At the MACE-MPA-0 (machine-learned potential) level, Ir$_{5}$Nb in P2/m shows an atomic volume of 15.0 Å^3/atom. According to DFT-PBEsol, SnSi8C in R3m has an atomic volume of 19.2 Å^3/atom. At the HSE12s level, the (10-10) surface of FrMnBr3 in P63/mmc (13.2 Å film) (remark: not the ground state) shows a highest spin magnetic moment among all atomic sites of 4.701 μB. At the DFT (LDA) level, gallium on the aluminum site (Ga$_{\mathrm{Al}}$) in α-yttrium trialuminide (1/18 substitution) shows a DOS near E$_{F}$ (about ±0.4 eV) of 0.331 states/eV per atom.